Calculated properties

Compound & Space group & Case & Functional & Remark & Result \\
\hline
AlSb & F-43m & interstitial Ta & r2SCAN+rVV10 & - & shortest Ta–Al separation, defect charge +1 2.65 Å; shortest Ta–Al separation, defect charge -1 2.63 Å \\
In3AlAs4 & P-43m & interstitial Ta, an ordered alloy & DD-RSH-CAM & this charge state isn't settled & shortest Ta–Al separation, defect charge +1 2.79 Å \\